1. C DB (three Si back bonds) with the DB atom replaced by Al near the interface of SiO2 on the (0001) and (000-1) faces of 4H-SiC, 4H-SiC(000-1) C-face/SiO2, interface no. 2, 0.9 Å on the semiconductor side: TASK (remark: one site in one model; includes a wider rearrangement of the stack; its depth differs with its charge; the same calculation in HSE06 missed its lab check) position of the +4/+2 charge transition level relative to the valence-band maximum of 4H-SiC 0.39 eV, position of the +2/+1 charge transition level relative to the valence-band maximum of 4H-SiC 1.19 eV, position of the +1/0 charge transition level relative to the valence-band maximum of 4H-SiC 0.99 eV